First-principles data

crystal; space group; system; theory; remark; E_surf [J/m²]
Cu4Pt3; C2/m, No. 12; (001) facet, 12.2 Å thick film; DFT (r2SCAN); -; 2.04
Ag2MgGeO4; I-4, No. 82; (100) facet, 5.0 Å thick film; DFT (PBEsol); -; 0.76
SnCa2Te3; P-3m1, No. 164; (11-20) facet, 4.5 Å thick film; DFT-LDA; doubtful: it includes the strain energy of another functional's geometry; 0.47
AlPdTi; P6_3/mmc, No. 194; (10-10) facet, 11.5 Å thick film; MACE-MPA-0 (machine-learned potential); -; 1.76
SnBe2SiP4; I-4, No. 82; (100) facet, 5.2 Å thick film; DFT (r2SCAN); -; 1.04
GaZn2PN4; I-4, No. 82; (100) facet, 4.5 Å thick film; HSEsol; doubtful: it includes the strain energy of another functional's geometry; 2.62
Sc6SiTe5; C2/m, No. 12; (010) facet, 12.2 Å thick film; DFT (r2SCAN); -; 0.62
SnRhY2; P2_1/m, No. 11; (010) facet, 3.9 Å thick film; r²SCAN+SOC; doubtful: it includes the strain energy of another functional's geometry; 1.16
In4RbI5; I4/m, No. 87; (100) facet, 10.9 Å thick film; DFT (PBEsol); -; 0.10
RuRh4Pt4; I4/mmm; (100) surface, 12.2 Å film; PET-OMat-S (machine-learned potential); -; 2.19
Ta2RuAl3; P63/mmc; (10-10) surface, 13.3 Å film; hybrid DFT (HSE06); doubtful: it includes the strain energy of another functional's geometry; 1.99
PtCoW; Imm2, No. 44; (010) facet, 9.2 Å thick film; LDA+SOC; doubtful: it includes the strain energy of another functional's geometry; 3.72
BSi2P; I-42d, No. 122; (110) facet, 8.8 Å thick film; r²SCAN+D4; -; 2.07
Sr2IrO3; Immm; (100) surface, 7.3 Å film; DFT (PBEsol); -; 1.15
Fe2AlSi; P4/mmm; (110) surface, 15.7 Å film; DFT-LDA; doubtful: it includes the strain energy of another functional's geometry; 2.86
Pd2Te3; R-3; (10-10) surface, 8.1 Å film; MACE-MPA-0 (machine-learned potential); -; 0.43